Crystal; System; Theory; Result
an isolated pair of neutral Fe and Cd atoms; lowest electronic state found, positive if the Cd end is positive; scalar-relativistic r²SCAN; "dipole at 0.7 Å internuclear separation -0.11 D; dipole at 0.8 Å internuclear separation -0.12 D; dipole at 0.9 Å internuclear separation 0.27 D; dipole at 1 Å internuclear separation 0.40 D; dipole at 1.1 Å internuclear separation 0.09 D; dipole at 1.2 Å internuclear separation -0.54 D"
beryllium–chlorine neutral-atom pair in isolation; lowest electronic state found, positive if the Cl end is positive; scalar-relativistic r²SCAN; "dipole at 0.07 Å internuclear separation 2.50 D; dipole at 0.1 Å internuclear separation 3.05 D; dipole at 0.125 Å internuclear separation 3.14 D; dipole at 0.15 Å internuclear separation 3.34 D; dipole at 0.2 Å internuclear separation 3.58 D; dipole at 0.25 Å internuclear separation 3.46 D"
gaseous FeBr2(CO)2; name: dibromodicarbonyliron; ωB97M-V without VV10//ωB97X-D3(BJ); electric dipole moment 3.93 D
gaseous Si(SiCl3); name: (trichlorosilyl)silicon; ωB97M-V without VV10//ωB97X-D3(BJ); electric dipole moment 1.03 D
neon–osmium neutral-atom pair in isolation; lowest electronic state found, positive if the Os end is positive; scalar-relativistic r²SCAN; "dipole at 2 Å internuclear separation -2.13 D; dipole at 2.2 Å internuclear separation -1.56 D; dipole at 2.4 Å internuclear separation -1.12 D; dipole at 2.6 Å internuclear separation -0.78 D; dipole at 2.8 Å internuclear separation -0.53 D; dipole at 3 Å internuclear separation -0.35 D"
gaseous Pb(NH2)2; -; PBE0-D3(BJ); "electric dipole moment 0.78 D; HOMO energy, E_HOMO -6.38 eV; calculated H-L gap 5.00 eV; zero-point vibrational energy (ZPVE) 126.6 kJ mol⁻¹; standard entropy S° at 298 K 323 J/(mol K); harmonic wavenumber of the most intense infrared absorption 216 cm-1"
gaseous [B(NCO)3]2; -; PBE0-D3(BJ); "electric dipole moment 0.11 D; HOMO energy, E_HOMO -9.14 eV; calculated H-L gap 7.10 eV; zero-point vibrational energy (ZPVE) 246.5 kJ mol⁻¹; standard entropy S° at 298 K 631 J/(mol K); harmonic wavenumber of the most intense infrared absorption 2368 cm-1"
gaseous Bi(OH); -; PBE0-D3(BJ); "electric dipole moment 1.95 D; HOMO energy, E_HOMO -5.69 eV; calculated H-L gap 3.09 eV; zero-point vibrational energy (ZPVE) 31.4 kJ mol⁻¹; standard entropy S° at 298 K 271 J/(mol K); harmonic wavenumber of the most intense infrared absorption 554 cm-1"
gaseous BiMe2(NCO); -; PBE0-D3(BJ); "electric dipole moment 4.57 D; HOMO energy, E_HOMO -7.19 eV; calculated H-L gap 5.92 eV; zero-point vibrational energy (ZPVE) 222.2 kJ mol⁻¹; standard entropy S° at 298 K 410 J/(mol K); harmonic wavenumber of the most intense infrared absorption 2311 cm-1"
gaseous Hf(OMe)4(NCMe); name: (acetonitrile)tetramethoxohafnium; ωB97M-V without VV10//ωB97X-D3(BJ); electric dipole moment 6.70 D
gaseous NbBr; name: niobium monobromide; ωB97M-V without VV10//ωB97X-D3(BJ); electric dipole moment 4.23 D
gaseous SiH3Br; name: bromosilane; ωB97M-V without VV10//ωB97X-D3(BJ); "electric dipole moment 1.29 D; average static electronic dipole polarizability 7.42 Å³"
zirconium–technetium neutral-atom pair in isolation; lowest electronic state found, positive if the Tc end is positive; scalar-relativistic r²SCAN; "dipole at 0.3 Å internuclear separation 1.24 D; dipole at 0.35 Å internuclear separation 1.74 D; dipole at 0.4 Å internuclear separation -2.66 D; dipole at 0.45 Å internuclear separation -0.16 D; dipole at 0.5 Å internuclear separation -0.03 D; dipole at 0.6 Å internuclear separation -1.95 D"
gaseous GaCl3(NCMe); NCMe: acetonitrile; PBE0-D3(BJ); "electric dipole moment 9.51 D; HOMO energy, E_HOMO -8.34 eV; calculated H-L gap 7.09 eV; zero-point vibrational energy (ZPVE) 133.7 kJ mol⁻¹; standard entropy S° at 298 K 430 J/(mol K); harmonic wavenumber of the most intense infrared absorption 429 cm-1"
bromine–cesium neutral-atom pair in isolation; lowest electronic state found, positive if the Cs end is positive; scalar-relativistic r²SCAN; "dipole at 1.3 Å internuclear separation 0.77 D; dipole at 1.4 Å internuclear separation 0.85 D; dipole at 1.5 Å internuclear separation 1.32 D; dipole at 1.6 Å internuclear separation 0.82 D; dipole at 1.8 Å internuclear separation 0.95 D; dipole at 2 Å internuclear separation 2.52 D"
gaseous Zr(NHMe)4; name: tetrakis(methylamido)zirconium; ωB97M-V without VV10//ωB97X-D3(BJ); electric dipole moment 0.50 D
argon–tungsten neutral-atom pair in isolation; lowest electronic state found, positive if the W end is positive; scalar-relativistic r²SCAN; "dipole at 1.3 Å internuclear separation 0.27 D; dipole at 1.4 Å internuclear separation 0.01 D; dipole at 1.5 Å internuclear separation -0.32 D; dipole at 1.6 Å internuclear separation -0.69 D; dipole at 1.8 Å internuclear separation -1.41 D; dipole at 2 Å internuclear separation -2.14 D"
gaseous Ru(O2CH)2; name: bis(formato)ruthenium; ωB97M-V without VV10//ωB97X-D3(BJ); electric dipole moment 0.00 D
gaseous [Ga(vinyl)3]2; -; PBE0-D3(BJ); "electric dipole moment 0.17 D; HOMO energy, E_HOMO -7.46 eV; calculated H-L gap 6.20 eV; zero-point vibrational energy (ZPVE) 665.2 kJ mol⁻¹; standard entropy S° at 298 K 627 J/(mol K); harmonic wavenumber of the most intense infrared absorption 997 cm-1"
gaseous CrF2; -; PBE0-D3(BJ); "electric dipole moment 2.72 D; HOMO energy, E_HOMO -7.40 eV; calculated H-L gap 4.44 eV; zero-point vibrational energy (ZPVE) 8.9 kJ mol⁻¹; standard entropy S° at 298 K 284 J/(mol K); harmonic wavenumber of the most intense infrared absorption 741 cm-1"
gaseous Ti(NMe2)3; -; PBE0-D3(BJ); "electric dipole moment 0.00 D; HOMO energy, E_HOMO -4.65 eV; calculated H-L gap 4.00 eV; zero-point vibrational energy (ZPVE) 640.9 kJ mol⁻¹; standard entropy S° at 298 K 517 J/(mol K); harmonic wavenumber of the most intense infrared absorption 2966 cm-1"
gaseous ScCl2; -; PBE0-D3(BJ); "electric dipole moment 3.52 D; HOMO energy, E_HOMO -5.46 eV; calculated H-L gap 2.85 eV; zero-point vibrational energy (ZPVE) 5.2 kJ mol⁻¹; standard entropy S° at 298 K 300 J/(mol K); harmonic wavenumber of the most intense infrared absorption 462 cm-1"
cadmium–platinum neutral-atom pair in isolation; lowest electronic state found, positive if the Pt end is positive; scalar-relativistic r²SCAN; "dipole at 0.9 Å internuclear separation 1.48 D; dipole at 1 Å internuclear separation 2.93 D; dipole at 1.1 Å internuclear separation 2.18 D; dipole at 1.2 Å internuclear separation 2.20 D; dipole at 1.3 Å internuclear separation 1.54 D; dipole at 1.4 Å internuclear separation 0.96 D"
gaseous SnCl2(C2H4); name: dichloro(ethylene)tin; ωB97M-V without VV10//ωB97X-D3(BJ); electric dipole moment 3.95 D
boron–strontium neutral-atom pair in isolation; lowest electronic state found, positive if the Sr end is positive; scalar-relativistic r²SCAN; "dipole at 0.9 Å internuclear separation 4.04 D; dipole at 1 Å internuclear separation 4.86 D; dipole at 1.1 Å internuclear separation 5.62 D; dipole at 1.2 Å internuclear separation 6.24 D; dipole at 1.3 Å internuclear separation 6.65 D; dipole at 1.4 Å internuclear separation 6.87 D"
gaseous CH3CH(CH3)NCHCH3; -; PBE0-D3(BJ); "μ 1.44 D; HOMO eigenvalue -7.17 eV; calculated H-L gap 7.05 eV; zero-point vibrational energy (ZPVE) 401.3 kJ mol⁻¹; standard entropy S° at 298 K 352 J/(mol K)"
gaseous NbF5(NH3); name: amminepentafluoroniobium; ωB97M-V without VV10//ωB97X-D3(BJ); electric dipole moment 4.69 D
gaseous Rh(O2CH)3; name: tris(formato)rhodium; ωB97M-V without VV10//ωB97X-D3(BJ); electric dipole moment 0.00 D
silicon–gallium neutral-atom pair in isolation; lowest electronic state found, positive if the Ga end is positive; scalar-relativistic r²SCAN; "dipole at 0.5 Å internuclear separation 0.54 D; dipole at 0.6 Å internuclear separation 1.76 D; dipole at 0.7 Å internuclear separation 0.55 D; dipole at 0.8 Å internuclear separation 0.37 D; dipole at 0.9 Å internuclear separation 0.27 D; dipole at 1 Å internuclear separation 0.06 D"
strontium–lanthanum neutral-atom pair in isolation; lowest electronic state found, positive if the La end is positive; scalar-relativistic r²SCAN; "dipole at 2.4 Å internuclear separation 0.95 D; dipole at 2.6 Å internuclear separation 1.87 D; dipole at 2.8 Å internuclear separation 0.75 D; dipole at 3 Å internuclear separation 1.56 D"
gaseous SnMe2Br; name: bromodimethyltin; ωB97M-V without VV10//ωB97X-D3(BJ); electric dipole moment 3.10 D
oxygen–krypton neutral-atom pair in isolation; lowest electronic state found, positive if the Kr end is positive; scalar-relativistic r²SCAN; dipole at 2.8 Å internuclear separation 0.41 D